DFT results

r2SCAN meta-GGA gives cleavage along the (210) plane of magnesium oxide MgO in #225 (cleaved between atomic layers 0.94 Å apart, each surface terminated by both Mg and O) (remark: on a k-mesh that may miss the band edges) a calculated E$_{g}$ with the two halves rigidly pulled apart by 0.15 Å of 5.56 eV, a calculated E$_{g}$ with the two halves rigidly pulled apart by 0.3 Å of 5.35 eV, a calculated E$_{g}$ with the two halves rigidly pulled apart by 0.45 Å of 5.10 eV, a calculated E$_{g}$ with the two halves rigidly pulled apart by 0.51 Å of 5.00 eV, a calculated E$_{g}$ with the two halves rigidly pulled apart by 0.6 Å of 4.84 eV and a calculated E$_{g}$ with the two halves rigidly pulled apart by 0.8 Å of 4.49 eV.
transition-state theory on optB88-vdW//r2SCAN+rVV10 gives the reaction [CHO2]* + MoO2Cl2 → Cl* + [CHO2]MoO2Cl at a full inhibitor layer of HCOOH (bound by HCOOH + OH* → CHO2* + H2O; 4.1 per nm²) on amorphous SiO$_{2}$ surface bearing 4.1 OH groups per nm² (cell footprint 1.45 nm², gas pressure set to 10 Pa) (remark: not checked against measurements; an unconfirmed saddle; one patch of a glass that a learned potential made; the slab has a lower form; with estimated vibrations) a log₁₀ of the net reaction rate per surface site (s⁻¹) at 250 °C, side reactions ignored of -9.5, a log₁₀ of the net reaction rate per surface site (s⁻¹) at 400 °C, side reactions ignored of -7.5 and a log₁₀ of the net reaction rate per surface site (s⁻¹) at 550 °C, side reactions ignored of -6.1.
PBEsol ΔSCF on r2SCAN geometries gives arsenic on the germanium site complexed with nitrogen on the oxygen site in argutite (GeO$_{2}$) (charge 0, atom: Ge with 1 N at 1.86 Å and 5 O at 1.90 to 1.96 Å, 1.9 Å from the defect) (remark: such values missed their lab check) a Ge 2p core-electron binding energy shift (ΔCEBE) relative to the pristine lattice of -0.39 eV.
transition-state theory on r2SCAN+rVV10 gives SiHCl3 adsorbed on Cl/Si(100)-(2×1) at one Cl per dimer atom (cell footprint 1.18 nm², gas pressure set to 10 Pa) (remark: not checked against measurements) a log₁₀ of the equilibrium fractional surface coverage of the undissociated molecule at 250 °C, reactions excluded of -10.0.
transition-state theory on r2SCAN+rVV10 gives benzenethiol adsorbed on W(110) (clean surface) (in-plane cell area 1.13 nm²) an Arrhenius activation energy E$_{a}$,des for desorption of the intact molecule, T = 250 °C of 3.96 eV, a lg(A/s⁻¹) for desorption of the undissociated molecule, T = 250 °C of 20.1, a base-10 logarithm of the rate constant for desorption of the intact molecule in s⁻¹ at 150 °C of -27.1, a base-10 logarithm of the rate constant for desorption of the intact molecule in s⁻¹ at 250 °C of -18.0, a base-10 logarithm of the rate constant for desorption of the intact molecule in s⁻¹ at 350 °C of -11.9 and a base-10 logarithm of the rate constant for desorption of the intact molecule in s⁻¹ at 450 °C of -7.6.
HISS + transition-state theory with a kT/h prefactor predicts that a Ga dangling bond with two As and one O back-bond near the Al$_{2}$O$_{3}$/Ga-terminated GaAs(001) interface (0.8 Å into the GaAs from interface 1, the upper cation-terminated (001) face of GaAs against Al2O3, total charge 0, reaction: Ga-H → bare Ga + H in a nearby bond) (remark: one path at one site in one model; the bonds that change differ from those named; a higher saddle may be missing; more than one step, with one saddle converged; not checked against measurements) has a log₁₀ of the forward reaction rate (s⁻¹) including zero-point energy at 125 °C of -15.8, a log₁₀ of the forward reaction rate (s⁻¹) including zero-point energy at 400 °C of -3.9, a log10 of the ZPE-corrected reverse rate constant in s⁻¹ at 125 °C of 4.2 and a log10 of the ZPE-corrected reverse rate constant in s⁻¹ at 400 °C of 8.0.
RPBE//r2SCAN+rVV10 predicts that the reaction Sn* + 4 F* + SiCl4(g) → Sn vacancy + SnF3Cl(g) + SiFCl3(g) at a top Sn atom (originally bonded to 6 F) on SnF$_{4}$(001) facet (1.65 nm² slab cell) (remark: r2SCAN+rVV10 missed its lab check on which materials etch) has an overall reaction energy, normalised to the number of atoms removed of 0.62 eV.
ωB97X-D3(BJ) predicts that the pre-reactive complex for gas-phase ligand exchange between MoOF4 and AlCl3 to form MoOClF3 and AlCl2F (singlet spin state) has an Al–F distance (bond formed in the reaction) of 1.90 Å and a Mayer bond order of the Al–F bond formed in the reaction of 0.41.
vdW-DF2 predicts that CpH adsorbed on bare Cu(111) (non-dissociative adsorption, θ = 1.14 nm⁻²) (remark: the same calculation in r2SCAN+rVV10 missed its lab check) has an E$_{slab}$+ads − E$_{slab}$ − E$_{ads}$,free of -0.43 eV.
rev-vdW-DF2 predicts that Sn in place of one Ir atom 0.6 Å below the Si-terminated IrSi(011) surface (axes b < a < c, Sn relaxes off the site) (remark: this method missed its lab check on pure metals; metastable, as the impurity lies lower away from the site) has a substitution energy referenced to solid α-Sn and solid Ir of 0.12 eV.
r2SCAN meta-GGA predicts that the bcc-Mo asymmetric 52.2° Σ75 (3 $\bar{4}$ 0)/(2 $\bar{1}$1 10) grain boundary with H impurities (most stable arrangement found, 5.37 solute atoms per nm²) (remark: a lower structure may exist) has a minimum H-Mo internuclear distance of 1.88 Å, a mean net atomic charge of the H solutes from Bader analysis of -0.48 e and a mean Voronoi volume of the hydrogen solutes of 10.4 Å3.
r2SCAN+rVV10 with HSE06 band edges predicts that Gd on Ge's site in α-GeTe in R3m (with the pure elements as reservoirs) (remark: the guest's 4f shell is frozen; not checked against measurements) has a formation energy (E$_{F}$ = E$_{g}$/2) of -2.99 eV and a preferred defect charge q with the electron chemical potential at mid-gap of 1 e.
r2SCAN meta-GGA gives an O atom (bonded to 2 In and 2 Zn; 2.79 Å from the defect) at interstitial H (charge -1; as H on metal; nearest metals Ga at 1.6 Å, Zn at 2.4 Å, Zn at 2.4 Å, Zn at 2.8 Å and In at 3.0 Å) in underdense amorphous InGaZnO$_{4}$ of density 5.24 g/cm³ (remark: such values missed their lab check; a learned potential made the glass; usually not the lowest form at this charge) a C_Q(¹⁷O) of -1.80 MHz and an electric field gradient asymmetry parameter of 0.73.
r2SCAN+rVV10 predicts that Mg-Nb co-doped wurtzite GaN with 16.7% Mg and 8.33% Nb on the cation sites (unstressed single-domain crystal, disorder represented by a single Ga$_{36}$Mg$_{8}$Nb$_{4}$N$_{48}$ quasirandom cell) (remark: this method missed its lab check) has a 33 component of the piezoelectric strain tensor d of 4.9 pm/V, a 31 component of the piezoelectric strain tensor d of -2.1 pm/V, a 15 component of the piezoelectric strain tensor d of -3.3 pm/V and a d$_{33,f}$ with in-plane substrate clamping, along c of 3.48 pm/V.
HSE06 on r2SCAN+rVV10 geometries predicts that wurtzite AlN with compensating vacancies on 2.08% of the cation sites and compensating vacancies on 2.08% of the N sites (stress-free, Al47N47 cell, lowest unconstrained path found for polarization reversal in 48 formula units) (remark: not checked against measurements) has a polarisation switching barrier of 72.5 meV per formula unit.
CCSD(T)//ωB97X-D3(BJ) predicts that the gas-phase dissociative ionization e⁻ + BClI → BI + Cl⁺ + 2 e⁻ (remark: not checked against measurements) has a thermochemical reaction threshold ΔE(0 K) of 16.45 eV.
LAK on r2SCAN geometries predicts that silicon-doped GaAs (F-43m) with a dopant concentration of 6.9×10²⁰ atoms/cm³ (3.12% of the gallium replaced) (periodic charge-neutral doping, pristine r2SCAN lattice constants, SOC not included) (remark: the same calculation in HSE06 missed its lab check; the sampled k-points may miss some valleys) has an optical bandgap increase of the undoped host with as many excess electrons in a homogeneous neutralizing background of 0.636 eV, an optical effective mass for the same electron doping modelled by a uniform neutralising background instead of dopants of 0.211 m_0 and an unscreened Drude plasma energy with the dopants replaced by jellium at the same free-electron density of 2.12 eV.
r2SCAN + SOC + Boltzmann transport predicts that alpha-Ta (remark: the mean free path is too short for Boltzmann transport to be reliable) has a ρ$_{ph}$(295 K) of 14.4 micro-ohm cm, a ρ$_{ph}$(373 K) of 18.4 micro-ohm cm and a ρ$_{ph}$(673 K) of 33.7 micro-ohm cm.
r2SCAN + T-matrix and Boltzmann transport gives calcium on the silicon site in zinc-blende GeSi in #216 (1×10²⁰ cm⁻³ of off-center calcium in the -2 charge state, ordered host model, no scattering by free electrons or holes) (remark: this method missed its lab check on dopants that give free carriers; the real, disordered material conducts heat much less well) a κ$_{ph}$ at 300 K for a 20 nm phonon-boundary scattering length of 6.56 W/mK, a κ$_{ph}$ at 300 K for a 100 nm phonon-boundary scattering length of 11.5 W/mK and a κ$_{ph}$ at 300 K for a 1000 nm phonon-boundary scattering length of 17.9 W/mK.
r2SCAN+rVV10 predicts that one Fe atom on free-standing monolayer h-BN with a six-atom hole (one ring) (where it lands) (remark: this method missed its lab check) has a d$_{⊥}$ from the sheet mid-plane of 0.00 Å.
PBEsol on r2SCAN+rVV10 geometries gives a ferroelectric o-phase (Pca21) Hf$_{0.5}$Zr$_{0.5}$O$_{2}$ (001) layer between two grounded Mo (110) contacts (8 cation planes thick, ordered alloy, bcc Mo strained to fit the film, abrupt single-domain model, polarization counted from cubic fluorite, polarized from bottom to top, with one O vacancy between cation planes 2 and 3 from the bottom, on a site that is threefold in the bulk, one per 79 Å², neutral cell) (remark: not checked against measurements) an uncorrected vacancy formation energy referenced to O$_{2}$ at 0 K of 6.05 eV.
r2SCAN+rVV10 predicts that single Fe atom on suspended single-layer 1H-WS$_{2}$ with one V_S in the top face (deposited from above, final relaxed position) has a Q$_{B}$(Fe) of 0.33 e, an atomic moment of iron by Hirshfeld analysis of 2.67 μB, a net spin magnetization of 2 μB and a r$_{min}$(Fe–W) of 2.55 Å.
r2SCAN ΔSCF on r2SCAN+rVV10 geometries gives a surface N atom (bonded to H and Si, and to Ti of the adsorbate; donating an H bond to N; 0.1 Å above the adsorbate-free surface's top heavy atom) beside the adsorbed product of the step N-H* + Ti(NMe2)4 → N-Ti(NMe2)3* + HNMe2 on β-Si3N4(0001) with 6.0 NH2 and 6.0 NH per nm² (coverage 0.67 per nm²) (remark: its lab check passed, but had no case like this; the product may have lower forms) a N 1s binding energy (referenced to the vacuum level of the adsorbate-free surface, calibrated to one measured line) of 400.55 eV, a ΔBE(N 1s) vs. the substrate peak of 0.13 eV, an initial-state term of ΔE$_{B}$(N 1s) relative to the substrate line of 0.25 eV and a N 1s final-state shift vs. the substrate line of -0.12 eV.
DFT (PBEsol) gives Ti2TlC in P63/mmc (r2SCAN structure) a Fermi velocity averaged over the Fermi surface of 5.10 ×10⁵ m/s.
r2SCAN meta-GGA predicts that Al$_{\mathrm{i}}$ diffusion in indium phosphide InP (path: the lowest for long-range travel, charge +3) (remark: this method missed its lab check) has an energy barrier to migration with the cell volume changed hydrostatically by -1.5% of 1.598 eV, an energy barrier to migration with the cell volume changed hydrostatically by +1.5% of 1.679 eV, a migration energy at -1% strain under uniaxial stress along [110], most favorable orientation of 1.602 eV and a migration energy at +1% strain under uniaxial stress along [110], most favorable orientation of 1.621 eV.
PBEsol + Boltzmann transport with a constant mean free path gives MnP-type NiSi (crystal structure from r2SCAN, cell edges b, a, c in order of increasing length) (remark: not checked against measurements) a three-axis-averaged transverse orbital Δρ/ρ(0) at Bℓ = 100 T nm (ℓ the mean free path) of 1.2 %, a three-axis-averaged transverse orbital Δρ/ρ(0) at Bℓ = 1000 T nm (ℓ the mean free path) of 26 %, an orbital LMR at B × MFP = 100 T nm (mean of three axes) of 0.38 % and an orbital LMR at B × MFP = 1000 T nm (mean of three axes) of 8.7 %.
transition-state theory on optB88-vdW//r2SCAN+rVV10 gives the reaction Ru(PhEt)(Et-chd) → Ru(PhEt)* + Et-chd* (Ru(PhEt)(Et-chd) = (1-ethyl-1,4-cyclohexadiene)(ethylbenzene)ruthenium) at a full inhibitor layer of butanethiol (bound by BuSH → C4H9S* + ½ H2; 5.6 per nm²), less one molecule per cell, on clean (100)-oriented TiN surface (cell footprint 1.78 nm², gas pressure set to 10 Pa) (remark: not checked against measurements; a structure isn't fully relaxed; from a constrained structure, not a true saddle; the final products' energy is unknown; the reference layer relaxed to a lower form; with estimated vibrations) a log₁₀ of the net reaction rate per surface site (s⁻¹) at 150 °C, side reactions ignored of -48.2, a log₁₀ of the net reaction rate per surface site (s⁻¹) at 250 °C, side reactions ignored of -39.2 and a log₁₀ of the net reaction rate per surface site (s⁻¹) at 350 °C, side reactions ignored of -33.1.
r2SCAN+rVV10//rev-vdW-DF2 predicts that the splitting of SiBrN(CH$_{3}$)$_{2}$* into N(CH$_{3}$)$_{2}$* and SiBr* on the tetragonal WSi$_{2}$(112) surface with silicon as the outermost layer (remark: not checked against measurements) has a reaction energy with each species adsorbed separately of -0.01 eV.
LC-ωPBE-D3(BJ)/SMD//B3LYP-D4 with no outer waters gives the aqueous equilibrium [In(H2O)6]³⁺ + C2H6O2 ⇌ [In(C2H6O2)(H2O)5]³⁺ + H2O (ligand, in any protonation state: ethylene glycol) (remark: the same calculation in ωB97M-V/SMD missed its lab check; the method's mean absolute error on like measurements is 8.8 log units) a lg K for complex formation at 25 °C of -0.6.
LAK on r2SCAN geometries gives an O atom (bonded to 3 In and 1 Zn at 2.00 to 2.29 Å) in amorphous phase of In-Ga-Zn-O with 4:1:1 cation stoichiometry (sample 1, generated by quenching, no defect introduced) (remark: such values missed their lab check; a learned potential made the glass) a C_Q(¹⁷O) of -1.96 MHz.
r2SCAN meta-GGA predicts that near-interfacial V_O in an amorphous HfO$_{2}$/InGaZn$_{4}$O$_{7}$ bilayer, both layers amorphous (2.0 Å into the amorphous InGaZn4O7 from interface 2, total charge +2, reaction: H in the O vacancy + H on a nearby anion → the vacancy + H2) (remark: one path at one site in one model; the H2 is bound to the site; only H's modes are counted; not checked against measurements) has a zero-point energy contribution to the forward reaction barrier for hydrogen (¹H) of -0.142 eV, a zero-point energy correction to the forward activation energy, with deuterium of -0.101 eV, a ZPVE correction to the reverse reaction barrier with H of -0.045 eV, a zero-point shift of the backward barrier, ²H of -0.032 eV, a zero-point energy correction to the reaction energy, with hydrogen of -0.097 eV and a ΔE$_{ZPE}$ (reaction, D) of -0.069 eV.
ωB97M-V//ωB97X-D3(BJ) predicts that gas-phase fragmentation of the SbH$_{2}$I⁻ anion to H⁻ and neutral SbHI (remark: not checked against measurements) has a dissociation energy at 0 K of 3.24 eV.